Simulation summary

Within DFT (PBEsol), Pd2GeSi (Pmn21) is found to have a density of states within about 0.2 eV of the Fermi level of 0.265 states/eV per atom.
A (111) thin film of FeNi3 (thickness ≈ 8 Å, Pd substituted for the outermost Ni) was studied in DFT (PBE), where its density of states within about 0.2 eV of the Fermi level equals 0.778 states/eV per atom and its largest spin moment on one atom equals 2.987 μB.
A 2D form of 1T-VS2 (4-layer stack) was studied in LDA (VWN), where its density of states within about 0.2 eV of the Fermi level equals 0.735 states/eV per atom.
Within DFT (PBEsol), a CoSc3C4(010) slab (Immm) (slab thickness = 8.6 Å) is found to have a density of states within about 0.2 eV of the Fermi level of 0.704 states/eV per atom.
A 2D form of WTaS4 (Pmma) (2-layer stack) was studied in optB88-vdW, where its density of states within about 0.2 eV of the Fermi level equals 0.422 states/eV per atom.
Within DFT (PBEsol), a Nb2CN(100) slab (Imm2) (slab thickness = 6.0 Å) (remark: doubtful: the average over energy may be far from the value at the Fermi level itself, and can even change the other way) is found to have a density of states within about 0.2 eV of the Fermi level of 0.664 states/eV per atom.
Within DFT (PBEsol), an Al3Y2As2(001) slab (C2/m) (slab thickness = 7.0 Å) is found to have a density of states within about 0.2 eV of the Fermi level of 0.350 states/eV per atom.
The (001) surface of Ni2Ge (Pnma) (14.5 Å film) was studied in DFT-LDA, where its density of states within about 0.2 eV of the Fermi level equals 0.552 states/eV per atom.
a Cu2Ni2Co(110) slab (I4/mmm) (slab thickness = 5.2 Å) was studied in DFT (PBEsol) (remark: doubtful), where its density of states within about 0.2 eV of the Fermi level equals 1.449 states/eV per atom.
TaTe2 (P63/mmc) was studied in LDA (VWN), where its density of states within about 0.2 eV of the Fermi level equals 0.761 states/eV per atom.
a C38-type AlMnGe(100) slab (slab thickness = 9.7 Å) was studied in rev-vdW-DF2, where its density of states within about 0.2 eV of the Fermi level equals 0.569 states/eV per atom, its spin polarisation near the Fermi level equals -12.16 % and its largest spin moment on one atom equals 2.648 μB.
Within DFT (PBE), a Ni3PdGeSi(010) slab (P21/m) (slab thickness = 5.6 Å) is found to have a density of states within about 0.2 eV of the Fermi level of 0.623 states/eV per atom.
Within r2SCAN+D3(BJ), CdSr (Pm-3m) is found to have a density of states within about 0.2 eV of the Fermi level of 0.687 states/eV per atom and a mean Fermi velocity of 6.313 10⁵ m/s.
Within DFT-LDA, Al4CuRh (I422) is found to have a density of states within about 0.2 eV of the Fermi level of 0.404 states/eV per atom.
Within DFT-LDA, a FeB-type TiSi(010) slab (Pnma) (slab thickness = 7.2 Å) is found to have a density of states within about 0.2 eV of the Fermi level of 0.704 states/eV per atom.
a WGe2(100) slab (I4/mmm) (slab thickness = 14.9 Å) was studied in DFT (PBEsol), where its density of states within about 0.2 eV of the Fermi level equals 0.476 states/eV per atom.
a bcc Mo(001) slab (slab thickness = 15.8 Å) was studied in DFT (PBE), where its density of states within about 0.2 eV of the Fermi level equals 0.871 states/eV per atom.
Within DFT (PBE), the (100) surface of orthorhombic OsB2 (Pmmn) (8.6 Å film) is found to have a density of states within about 0.2 eV of the Fermi level of 0.233 states/eV per atom.
Within WC, a (110) thin film of NbC (thickness ≈ 13 Å, W substituted for the outermost Nb) is found to have a density of states within about 0.2 eV of the Fermi level of 0.384 states/eV per atom.
an Al4Co3(010) slab (Cm) (slab thickness = 5.4 Å) was studied in DFT-LDA, where its density of states within about 0.2 eV of the Fermi level equals 1.150 states/eV per atom.
FeSb2 (Pnnm) was studied in PW91 (remark: doubtful), where its density of states within about 0.2 eV of the Fermi level equals 0.446 states/eV per atom.
a rock-salt ZrN(001) slab (slab thickness = 13.8 Å) was studied in DFT-LDA, where its density of states within about 0.2 eV of the Fermi level equals 0.296 states/eV per atom.
Within DFT-LDA, NiCo2Si6 (I4/mmm) is found to have a density of states within about 0.2 eV of the Fermi level of 0.259 states/eV per atom.
a L10 PtCo(101) slab (P4/mmm) (slab thickness = 8.7 Å) was studied in DFT (PBE), where its density of states within about 0.2 eV of the Fermi level equals 1.215 states/eV per atom, its spin polarisation near the Fermi level equals -67.85 % and its largest spin moment on one atom equals 1.951 μB.